Computed values

transition-state theory on r2SCAN+rVV10 (no better than guessing on published processes) run on clean Si(100)-p(2×2) with buckled dimers vs. amorphous HfO₂ with 6.7 OH/nm², initial uptake of SiH3Cl with no inhibitor, precursor at 10 Pa (remark: this method missed its lab check on sticking probabilities; first steps on ideal surfaces, not a film's selectivity; one patch of a glass that a learned potential made; the limits are for a further step that takes 1 s or no time; this approach missed its lab check on selectivity; uptake on HfO2 may be too low) finished: lower limit of log10 of the uptake rate on bare Si over that on HfO2 (400 °C) = -0.4, lower limit of log10 of the uptake rate on bare Si over that on HfO2 (500 °C) = -0.4, lower limit of log10 of the uptake rate on bare Si over that on HfO2 (600 °C) = -0.8, upper limit of log10 of the uptake rate on bare Si over that on HfO2 (400 °C) = 4.1, upper limit of log10 of the uptake rate on bare Si over that on HfO2 (500 °C) = 4.2, upper limit of log10 of the uptake rate on bare Si over that on HfO2 (600 °C) = 3.3